DFT results

Within r2SCAN, Sm4Mg13Ni4Cd3 in P2/m (remark: 4f moments left out) is found to have a magnetic moment per atom of 0.00 μB/atom.
Within r2SCAN, Ni5SnSi3P in Cmc21 is found to have a magnetic moment per atom of 0.00 μB/atom.
Within r2SCAN, cadmium orthoarsenate in #2 is found to have a magnetic moment per atom of 0.00 μB/atom.
Al4CO4 in Cc was studied in r2SCAN, where its magnetic moment per atom equals 0.00 μB/atom.
Within r2SCAN+D4, BiHg3Br3 in #157 is found to have a magnetic moment per atom of 0.00 μB/atom.
NaSnS2 in #166 was studied in r2SCAN, where its magnetic moment per atom equals 0.00 μB/atom.
Within r2SCAN, Ag2HfCl4F2 in #69 is found to have a magnetic moment per atom of 0.00 μB/atom.
Within r2SCAN, CaLaY3Si3O13 in P63 is found to have a magnetic moment per atom of 0.00 μB/atom.